First-principles data

Formula; Space group; System; Functional; Remark; Energy of formation [eV]
Br₆SeTl₂; I4/m, No. 87; neutral selenium-on-bromine antisite (Se_Br) (site 1 of 2), 36-atom simulation cell, with respect to the elemental phases; r2SCAN meta-GGA; -; 1.93
Fe₆NiPt₅; Immm, No. 71; neutral vacant platinum site (Va_Pt) (site 3 of 3), 36-atom simulation cell, with respect to the elemental phases; MACE-MPA-0 (machine-learned potential); -; 2.09
Mg₈Pt₆Sc; R-3, No. 148; neutral vacant magnesium site (Va_Mg) (11-fold site), 30-atom simulation cell, with respect to the elemental phases; r2SCAN meta-GGA; -; 2.16
AlAsGa₃P₃; Pmm2, No. 25; neutral vacant gallium site (Va_Ga) (site 3 of 3), 32-atom simulation cell, with respect to the elemental phases; HSE06 hybrid DFT; doubtful: it includes the strain energy of another functional's geometry; 4.69
AlCo₂Mn; P4/mmm, No. 123; neutral vacant cobalt site (Va_Co), 32-atom simulation cell, with respect to the elemental phases; r²SCAN+rVV10; doubtful: it includes the strain energy of another functional's geometry; 2.06
MnGe2Cl6; C2/m; neutral Cl vacancy (1-fold site), 27-atom cell, from the pure elements; rev-vdW-DF2; -; 3.39
Cl₃LiZn; C2/m, No. 12; neutral native chlorine interstitial (Clᵢ), 30-atom simulation cell, with respect to the elemental phases; r²SCAN+D4; doubtful: it includes the strain energy of another functional's geometry; 1.11
Y3CuSiSe7; P63; neutral Se interstitial, 24-atom cell, from the pure elements; r²SCAN+D3(BJ); -; 2.13
BaGe₄Rh₆; P-6m2, No. 187; neutral native germanium interstitial (Geᵢ), 33-atom simulation cell, with respect to the elemental phases; HSE06 hybrid DFT; doubtful: it includes the strain energy of another functional's geometry; 2.93
CaGaNi₂; P6₃/mmc, No. 194; neutral nickel-on-gallium antisite (Ni_Ga), 32-atom simulation cell, with respect to the elemental phases; HSE06 hybrid DFT; doubtful: it includes the strain energy of another functional's geometry; 1.62
CSc₅Se₄; I4/m, No. 87; neutral native scandium interstitial (Scᵢ), 30-atom simulation cell, with respect to the elemental phases; AM05; doubtful: it includes the strain energy of another functional's geometry; 3.15
MgPb3Sn2Te6; P-1; neutral Sn-on-Te antisite (next to 2 Mg, 3 Pb and 1 Sn), 36-atom cell, from the pure elements; HSE06 hybrid DFT; doubtful: it includes the strain energy of another functional's geometry; 2.54
Ba₃FeO₉Ta₂; P-3m1, No. 164; neutral vacant barium site (Va_Ba) (site 1 of 2), 30-atom simulation cell, with respect to the elemental phases; BEEF-vdW; doubtful: it includes the strain energy of another functional's geometry; 4.99
OPtTi₃; I4/mcm, No. 140; neutral vacant oxygen site (Va_O), 40-atom simulation cell, with respect to the elemental phases; BLYP; doubtful: it includes the strain energy of another functional's geometry; 5.53
Ag₂Ba₄Mg; P6₃/mmc, No. 194; neutral magnesium-on-silver antisite (Mg_Ag), 42-atom simulation cell, with respect to the elemental phases; r2SCAN meta-GGA; -; 0.61
GaGeY; P3m1, No. 156; neutral gallium-on-germanium antisite (Ga_Ge), 24-atom simulation cell, with respect to the elemental phases; HSE06 hybrid DFT; doubtful: it includes the strain energy of another functional's geometry; -0.21
Al₄CuIr₂; R-3m, No. 166; neutral vacant copper site (Va_Cu), 49-atom simulation cell, with respect to the elemental phases; DFT (PBEsol); -; 0.74
HgSe₃TeZn₃; P3m1, No. 156; neutral oxygen interstitial (Oᵢ), 32-atom simulation cell, with respect to the elemental phases; r2SCAN meta-GGA; -; 0.38
N₇Nb₄Zr₃; Cm, No. 8; neutral vacant nitrogen site (Va_N) (site 7 of 7), 42-atom simulation cell, with respect to the elemental phases; PET-OMAD-S (machine-learned potential); -; 2.30
Mn2FeC6N6; P-31m; neutral Mn vacancy, 30-atom cell, from the pure elements; DFT (PBEsol); -; 1.55
ordered HfAs₀.₅P₀.₅; P6₃/mmc, No. 194; neutral arsenic-on-phosphorus antisite (As_P), 32-atom simulation cell, with respect to the elemental phases; DFT (PBEsol); -; 0.90
CuGaCl2I2; P1; neutral Ga vacancy, 36-atom cell, from the pure elements; HSE06 hybrid DFT; doubtful: it includes the strain energy of another functional's geometry; 4.60
ordered YAs₀.₇₅Sb₀.₂₅; Cmmm, No. 65; neutral vacant arsenic site (Va_As) (site 1 of 2), 32-atom simulation cell, with respect to the elemental phases; optB88-vdW; doubtful: it includes the strain energy of another functional's geometry; 3.78
Cu₃Rh₃S₈; R-3m, No. 166; neutral rhodium-on-copper antisite (Rh_Cu) (4-fold site), 28-atom simulation cell, with respect to the elemental phases; DFT (PBEsol); -; -0.28
HS₂Ta; R3m, No. 160; neutral vacant sulfur site (Va_S) (site 2 of 2), 28-atom simulation cell, with respect to the elemental phases; HSE06+D3(BJ); doubtful: it includes the strain energy of another functional's geometry; 3.45
Sr2Pt3Sn; R-3m; neutral Pt interstitial, 24-atom cell, from the pure elements; r2SCAN meta-GGA; -; 2.99
GeMg₂; P31m, No. 157; neutral vacant germanium site (Va_Ge) (site 2 of 2), 27-site supercell, μ_Ge at the Ge-rich limit; DFT (PBEsol); -; 1.58
Mg2Cd4S3Se3; P3m1; neutral Se vacancy (next to 3 Cd and 1 Mg), 48-atom cell, from the pure elements; optB86b-vdW; doubtful: it includes the strain energy of another functional's geometry; 2.63
N₄OTi₈; P-4m2, No. 115; neutral native nitrogen interstitial (Nᵢ), 26-atom simulation cell, with respect to the elemental phases; SCAN; doubtful: it includes the strain energy of another functional's geometry; -3.76
GeIrPt; F-43m, No. 216; neutral native platinum interstitial (Ptᵢ), 24-atom simulation cell, with respect to the elemental phases; r2SCAN meta-GGA; -; 2.41
Au₄SbSr; F-43m, No. 216; neutral gold-on-antimony antisite (Au_Sb), 24-atom simulation cell, with respect to the elemental phases; MACE-MPA-0 (machine-learned potential); -; -0.05
ordered Ta₂.₅Nb₀.₅Rh; P-4m2, No. 115; neutral vacant rhodium site (Va_Rh), 32-atom simulation cell, with respect to the elemental phases; r2SCAN meta-GGA; -; 5.31